Simulation summary

Within PBEsol ΔSCF on r²SCAN+rVV10 geometries, a surface Rh atom (bonded to H and 9 Rh, and to Se of the adsorbate; 0.1 Å above the adsorbate-free surface's top heavy atom; one of 2 alike) beside reacted H2Se (split into Se (on Rh) and 2 × H (on Rh)) on bare Rh(111) (coverage 1.01 per nm²) (remark: its lab check passed, but had no case like this; other products may be lower) is found to have a core-level Rh 3d5/2 binding energy (from the Fermi level, calibrated to one measured line) of 307.04 eV and a core-level Rh 3d5/2 binding-energy shift (relative to the substrate's own line) of -0.17 eV.